{"compound": "2-atom iridium nucleus on the clean TiN(100) surface", "system": "most stable cluster geometry obtained, surface reaction not included", "method": "r²SCAN+rVV10", "remark": "this method missed its lab check", "cluster binding energy per atom vs. separated adatoms on the surface (positive = bound) [eV]": 0.48, "energy to remove one atom from the cluster as an isolated adatom [eV]": 0.97, "energy per atom relative to the bulk metal [eV]": 2.42, "cohesive energy per atom of the adsorbed cluster, including its bonding to the surface, vs. free atoms (positive = bound) [eV]": 5.15}
{"compound": "a 6-atom Rh cluster on W(110)", "system": "lowest form found, unreacted with the surface", "method": "GGA-PBEsol", "remark": "the same calculation in r2SCAN+rVV10 missed its lab check", "cluster binding energy per atom vs. separated adatoms on the surface (positive = bound) [eV]": 0.20, "energy to remove one atom from the cluster as an isolated adatom [eV]": 0.22, "energy per atom relative to the bulk metal [eV]": -0.61, "cohesive energy per atom of the adsorbed cluster, including its bonding to the surface, vs. free atoms (positive = bound) [eV]": 7.29, "fragmentation energy into adsorbed clusters of 4 and 2 atoms [eV]": 0.45, "fragmentation energy into adsorbed clusters of 3 and 3 atoms [eV]": 0.51}
{"compound": "2-atom rhodium nucleus on the clean GaAs(110) surface", "system": "lowest-energy configuration found, surface reaction allowed", "method": "rev-vdW-DF2", "remark": "the same calculation in r2SCAN+rVV10 missed its lab check; an atom lies within the surface; it reacts with the surface, and a lower structure may well be missing", "cluster binding energy per atom vs. separated adatoms on the surface (positive = bound) [eV]": 0.25, "energy per atom relative to the bulk metal [eV]": 1.04, "cohesive energy per atom of the adsorbed cluster, including its bonding to the surface, vs. free atoms (positive = bound) [eV]": 5.07}
{"compound": "Bi_6/h-BN monolayer", "system": "most stable cluster geometry obtained, surface reaction not included", "method": "r²SCAN+rVV10", "remark": "this method missed its lab check", "cluster binding energy per atom vs. separated adatoms on the surface (positive = bound) [eV]": 1.87, "cohesive energy per atom of the adsorbed cluster, including its bonding to the surface, vs. free atoms (positive = bound) [eV]": 2.05, "fragmentation energy into adsorbed clusters of 4 and 2 atoms [eV]": 1.35, "fragmentation energy into adsorbed clusters of 3 and 3 atoms [eV]": 2.50}